First-principles data

ordered Na0.5Li0.5AsSe2 (Cm, No. 8), under uniaxial strain of -2% in the [010] direction by GGA-PBEsol (remark: doubtful) -> harmonic average of the effective mass of holes over crystal directions 0.127 m_e
CuAlTi2O6 (R3, No. 146) by r²SCAN+D3(BJ) (remark: doubtful) -> harmonic average of the effective mass of holes over crystal directions 5.199 m_e
ordered RbIn0.5Ga0.5Se2 (I-42m, No. 121) by GGA-PBEsol -> harmonic average of the effective mass of holes over crystal directions 0.573 m_e, polycrystalline shear modulus in the Voigt-Reuss-Hill approximation 13.16 GPa, Young's modulus (Voigt–Reuss–Hill average) 33.19 GPa, elastic tensor component C11 40.04 GPa, elastic tensor component C12 11.53 GPa
Na2MgSiO4 (C2221, No. 20), same cell size and shape as Na2CdSiO4 by GGA-PBEsol -> harmonic average of the effective mass of holes over crystal directions 3.156 m_e
NaLaSn2O6 (Fm-3m, No. 225), under 5 GPa pressure by r²SCAN (remark: doubtful) -> harmonic average of the effective mass of holes over crystal directions 1.177 m_e
Sc3BiO6 (R32), R3 order with 38% unlike pairs by GGA-PBE -> harmonic average of the effective mass of holes over crystal directions 5.740 m_e
K2NiF4-type distrontium stannate (I4/mmm, No. 139), (001)-plane biaxial strain: -0.5% by GGA-PBEsol -> harmonic average of the effective mass of holes over crystal directions 1.317 m_e, E_strained − E_unstrained 0.624 meV atom⁻¹, average in-plane normal stress (+ tensile, − compressive) -1.145 GPa
Rb3Ca2Cl7 (I4/mmm), +1% biaxial strain in the (110) plane by GGA-PBEsol -> harmonic average of the effective mass of holes over crystal directions 2.178 m_e, E_strained − E_unstrained 0.524 meV atom⁻¹, average in-plane normal stress (+ tensile, − compressive) 0.335 GPa
KAuS (Cmcm, No. 63), -2.4% [001] uniaxial strain, lateral dimensions fixed by r²SCAN -> harmonic average of the effective mass of holes over crystal directions 0.901 m_e
HgZnSiSe2S2 (P-4) by mBJ -> harmonic average of the effective mass of holes over crystal directions 0.646 m_e
BSc2N3 (P3m1, No. 156) by GGA-PBEsol -> harmonic average of the effective mass of holes over crystal directions 2.248 m_e
Y2GeSiO7 (Cm, No. 8) by GGA-PBEsol -> harmonic average of the effective mass of holes over crystal directions 2.886 m_e